Simulation summary

* Sc6Te3SeS2 (C2/m): HSE06 hybrid DFT density of states N(E) averaged over approximately EF ± 0.4 eV 0.342 states/eV per atom
* MgZnGa (P-6m2), (11-20) face, 6.5 Å film: r2SCAN meta-GGA nearest-neighbor distance averaged over all atoms 2.661 Å, z_max − z_min of the slab's atomic positions 4.659 Å, smallest interatomic separation 2.518 Å
* Ba2Pd6SiAs (R-3m), (11-20) surface, 10.0 Å film: HSE06 hybrid DFT (remark: doubtful: it includes the strain energy of another functional's geometry) surface energy 0.82 J/m²
* HfNiGe (Pnma), (100) face, 12.9 Å film: DFT (PBEsol) vacuum work function 4.63 eV
* Cr3PtAu4 (Cmmm): r2SCAN meta-GGA (remark: not the ground state) density of states N(E) averaged over approximately EF ± 0.4 eV 0.735 states/eV per atom, spin polarization around the Fermi energy 62.32 %, Hill shear modulus 36.84 GPa, VRH Young's modulus 101.4 GPa, max. atomic spin moment ms 3.892 Bohr magnetons, enthalpy of mixing ΔH_mix from the Cmmm end members Cr3Pt5 and Cr3Au5 30.66 meV atom⁻¹
* Na (Im-3m), Zr at a substitutional site, 1 in 32: HSE06 hybrid DFT (remark: doubtful: the k-mesh, or the interpolation on it, may be too coarse) density of states N(E) averaged over approximately EF ± 0.4 eV 0.570 states/eV per atom
* SiP, neutral P vacancy in a sheet, 64-atom cell: r²SCAN+D3(BJ) theoretical width of the largest electronic gap close to EF 0.584 eV, theoretical energy gap between occupied and unoccupied states 0.000 eV
* SrMgAg5 (I-4m2): HISS theoretical band gap Eg 0.00 eV
* Ge5Si2C9 (Pm), neutral C vacancy (site 1 of 9), 32-atom cell, from the pure elements: r2SCAN meta-GGA (remark: doubtful: it includes the strain energy of another functional's geometry) E_f 0.46 eV
* Sc4PSeS2 (Imma): r2SCAN meta-GGA density of states N(E) averaged over approximately EF ± 0.4 eV 0.463 states/eV per atom
* Sr2LaInTe4 (P2/m), neutral In vacancy, 32-atom cell: r2SCAN meta-GGA average nearest-neighbor outward relaxation at the defect site 0.026 Å, maximum change in position of a host atom 0.070 Å
* TiMo2GaC2 (P6_3/mmc): HSE06 hybrid DFT density of states N(E) averaged over approximately EF ± 0.4 eV 0.329 states/eV per atom
* Sn2GeSi11 (Cm), neutral Si vacancy (site 11 of 11), 42-atom cell: DFT (PBEsol) (remark: doubtful: the moment doesn't fit the electron count, so bands are partly filled on this k-mesh) net μ_spin per cell 1.098 Bohr magnetons, max. atomic spin moment ms 0.117 Bohr magnetons
* Ti2In5 (P4/mbm), Tl replacing In (site 1 of 2), 1 in 20: r2SCAN meta-GGA density of states N(E) averaged over approximately EF ± 0.4 eV 0.632 states/eV per atom
* CrMoCN (P-3m1): PET-OMat-S (machine-learned potential) V/N 9.2 A^3/atom
* Cd2HgSe3 (P2_1), neutral Cd antisite on the Hg site, 24-atom cell, from the pure elements: DFT (PBEsol) E_f -0.74 eV
* LaAuN (P4/nmm), neutral N vacancy, 24-atom cell: r2SCAN meta-GGA average nearest-neighbor outward relaxation at the defect site 0.057 Å, maximum change in position of a host atom 0.265 Å
* Mn6Sn2CN (C2/m): DFT (PBEsol) V/N 12.2 A^3/atom
* Mo2BC (Cmcm), (001) face, 9.1 Å film: r2SCAN meta-GGA nearest-neighbor distance averaged over all atoms 1.992 Å, z_max − z_min of the slab's atomic positions 7.952 Å, smallest interatomic separation 1.758 Å
* ScZrRh2 (Fm-3m), (110) face, 4.6 Å film: HSE06 hybrid DFT (remark: doubtful) vacuum work function 3.75 eV
* TiTa2Ru5Al2 (P4/mmm): DFT (PBEsol) formation energy from the elements -0.62 eV/atom
* KNbO3 (Amm2), Ga replacing Nb, 1 in 6: r2SCAN meta-GGA energy of substitution 7.98 eV
* YSc3Al2N6 (Cm): HSE06 hybrid DFT Hill shear modulus 137.1 GPa, VRH Young's modulus 338.1 GPa, enthalpy of mixing ΔH_mix from the C2/m end members Sc2AlN3 and Y2AlN3 30.27 meV atom⁻¹, ν (Hill average) 0.233, longitudinal wave velocity of the polycrystalline aggregate 9.252 km s⁻¹, transverse elastic wave velocity in the polycrystal 5.457 km s⁻¹
* Ag3PO4 (R3c), As replacing P, 1 in 8: HSE06 hybrid DFT theoretical width of the largest electronic gap close to EF 1.932 eV, theoretical energy gap between occupied and unoccupied states 1.932 eV
* V5Cr4Zn (P4/mmm): EV93 density of states N(E) averaged over approximately EF ± 0.2 eV 0.896 states/eV per atom
* Hf3Ta3Zr2V (R3): DFT (PBEsol) V/N 19.2 A^3/atom
* LaAu2ZnAl2 (C2/m), Ga replacing Au, 1 in 8: HISS density of states N(E) averaged over approximately EF ± 0.4 eV 0.322 states/eV per atom
* Cu5In (P-62m), Cd replacing In, 1 in 6: PET-OMAD-S (machine-learned potential) energy of substitution 0.22 eV
* Ni4InSn6 (I-42m), (100) surface, 10.1 Å film: BEEF-vdW density of states N(E) averaged over approximately EF ± 0.2 eV 0.581 states/eV per atom
* orthorhombic KCNS, (010) face, 6.6 Å film: HSE06@PBE theoretical lowest direct band-gap energy E_dir 5.510 eV
* In3BAs2Sb2 (Cm), (010) surface, 6.3 Å film: HISS+SOC theoretical lowest direct band-gap energy E_dir 0.873 eV
* Ti6Bi2N (P-3m1), (0001) face, 19.2 Å film: DFT (PBEsol) surface energy 1.58 J/m²